DFT results

- Mg2CdZn2Te5 (space group Imm2), -0.75% equibiaxial strain in (010): r2SCAN volume 32 Å³/atom
- CrAs2P2 (space group P21/c): PBE volume 18 Å³/atom